First-principles data

Sc5Se4Si (100) surface [I4/m], slab thickness = 12.8 Å | optB88-vdW | workfunction 3.39 eV
YSc2Cu [Cmcm], (110) surface, 12.7 Å film | DFT-r2SCAN | workfunction 3.34 eV
RuV3 (001) surface [Cmcm], slab thickness = 10.4 Å | WC | workfunction 4.35 eV
Ag13In2 [P-1], (100) surface, 9.9 Å film | TM | workfunction 4.27 eV